formula  symmetry  case  theory  remark  result
SiHBr2* → SiBr2* + H* on the Si-terminated Mo5Si3(110) surface  -  -  rev-vdW-DF2  this method missed its lab check  E_a from the adsorbed reactant 0.70 eV
4H-silicon carbide  -  complex of a vanadium substitutional on Si and a P substitutional on C, 4H polytype, charge 0, spin 1, on the quasi-cubic site of C and the quasi-cubic site of Si, about C3v symmetry, nucleus: V with 4 C at 1.99 to 2.47 Å and 1 P at 2.28 Å, part of the defect and with the most spin  DD-PBE0 on HSE06 geometries  -  Voronoi spin population of the atom 1.694 electrons
amorphous InGaO_x (In/Ga = 1/5)  -  Ga atom (bonded to 4 O at 1.83 to 1.90 Å), defect-free, quenched sample 6  DFT (r2SCAN)  such values missed their lab check; a learned potential made the glass  ⁷¹Ga quadrupole coupling C_Q (eQV_zz/h) 14.9 MHz; EFG tensor asymmetry 0.85
tungsten carbide (WC)  P-6m2, #187  migration of the O interstitial, in the slowest direction, nearly isotropic  PBEsol + harmonic transition-state theory on rescaled r2SCAN geometries and vibrations  not checked against measurements; a lower path may have been missed; most of the impurity would be trapped at vacancies, so a measured diffusivity would be lower  log10 diffusivity (m²/s, T = 100 °C) -43.0; log10 diffusivity (m²/s, T = 400 °C) -26.3; log10 diffusivity (m²/s, T = 800 °C) -18.6; activation energy for diffusion from the Arrhenius slope at 400 °C 2.78 eV; log₁₀ of the diffusivity prefactor in m²/s at 400 °C -5.5
the gas-phase ion-pair formation e⁻ + LaCl2(NMe2) → LaCl2⁻ + NMe2⁺ (rearranged) + e⁻  -  -  ωB97M-V//ωB97X-D3(BJ)  not checked against measurements  thermodynamic energy threshold E_thr at 0 K 8.25 eV
tantalum disilicide (TaSi2)  P6222, #180  solute Ga atoms, rich limits set by the pure elements or spontaneous vacancies, ignoring other compounds  DFT (r2SCAN)  not checked against measurements  equilibrium E_a for interstitial diffusion from the ground-state site, Ta-rich 5.44 eV; equilibrium E_a for interstitial diffusion from the ground-state site, Si-rich 4.75 eV
Ti at the coincidence interface of Cu(111) with Ta-terminated rock-salt TaN(111)  -  one solute atom per 0.72 nm², matched at 13:9 surface cells, rotated by 13.9°, TaN strained by -2.3% and -2.3%  DFT (r2SCAN)  not checked against measurements; an idealized interface, with no sites tried inside the TaN; the partner has distorted; the conductor would break within itself first  ΔE_seg (free surface) for a solute moving from a bulk Cu substitutional site onto the Cu fracture surface, negative if bound -0.19 eV
dinickel silicide (Ni2Si)  Pnma, #62  bound He–vacancy pair, with the vacancy on the Si site,  r2SCAN+rVV10 on rescaled r2SCAN geometries  not checked against measurements  log10 of the vacancy concentration per host atom required to trap 50% of the He at 100 °C -38.1; log10 of the vacancy concentration per host atom required to trap 50% of the He at 400 °C -21.5; log10 of the vacancy concentration per host atom required to trap 50% of the He at 800 °C -13.9
Cu(dmap) adsorbed on Al-terminated θ-CuAl2(001) precovered with 10.9 O per nm²  -  1.83 nm² cell, dmap: 1-dimethylamino-2-propoxide  optB88-vdW//rev-vdW-DF2  the same calculation in rev-vdW-DF2 missed its lab check on clean surfaces; the surface itself rearranges; the layer rearranges into a lower form than its reference  E_form (ref. Cu(s), CH4(g), H2O(g), NH3(g), H2(g)) 2.29 eV
amorphous SiOCN containing 11 atomic percent hydrogen (modeled as Si40O40N18C10H14)  -  reaction Si-N + CH3OH → Si-OCH3 + H-N of one molecule with one Si-N bond, at one 1.72 Å bond picked for a low transition state, with the attacked Si bonded to 1 O and 3 N, and the leaving N to 1 H and 2 Si at angles of 116° and 116° to the bond  transition-state theory on r2SCAN+rVV10  not checked against measurements; the glass is a bond-switching model; the attacked bond doesn't fully break; no tunnelling or back reaction  log10 of the pre-exponential factor in s⁻¹ at 25 °C, including the zero-point contribution 14.4; common logarithm of the rate constant in s⁻¹ at T = 400 °C, given a molecule neighboring the bond 5.6; common logarithm of the rate per bond in s⁻¹ at sorption equilibrium with 1 bar of gas at 400 °C 4.1; log10 of the pre-exponential factor in s⁻¹ at 400 °C, including the zero-point contribution 13.5; common logarithm of the rate constant in s⁻¹ at T = 900 °C, given a molecule neighboring the bond 8.6; common logarithm of the rate per bond in s⁻¹ at sorption equilibrium with 1 bar of gas at 900 °C 4.5
α-cristobalite SiO2(101) with 4.9 single silanols per nm²  -  reaction O-H* + SiHMe(OEt)2 → O-SiHMe(OEt)* + EtOH (first ligand exchange), 1.63 nm² cell  rev-vdW-DF2//r2SCAN+rVV10  not checked against measurements  pre-reaction adsorption energy (negative = energetically favorable) -0.99 eV; E(separated products) − E(separated reactants) -0.55 eV; E_rxn at the preferred site among those considered (non-interacting reactants to non-interacting products) -0.63 eV; reaction energy from isolated reactants to adsorbed products (before desorption) -0.97 eV; ΔE_des (gaseous product) 0.42 eV
metathesis reaction ZrHF3 + AlH3 → ZrH2F2 + AlH2F in the gas phase  -  -  collision-limit rate theory on r2SCAN-D4//ωB97X-D3(BJ)  not checked against measurements; no saddle was found, and the real rate may be far lower; the pair may be trapped as a complex  decadic logarithm of an upper limit on the reaction rate constant in cm³ per molecule per second at 100 °C in the high-pressure limit -15.5; decadic logarithm of an upper limit on the reaction rate constant in cm³ per molecule per second at 200 °C in the high-pressure limit -14.0; decadic logarithm of an upper limit on the reaction rate constant in cm³ per molecule per second at 300 °C in the high-pressure limit -13.0; decadic logarithm of an upper limit on the reaction rate constant in cm³ per molecule per second at 400 °C in the high-pressure limit -12.3